Simulation summary

## magnesium zinc cadmium oxide MgZn2CdO4 [Pm]
r2SCAN results
mean interatomic distance between zinc and its 4 nearest neighbouring atoms: 1.999 angstrom
mean interatomic distance between cadmium and its 4 nearest neighbouring atoms: 2.175 angstrom

## gallium arsenide GaAs, (110) slab, approx. thickness 8 Å, N instead of the outermost As
MS2 results
ionisation energy: 5.06 eV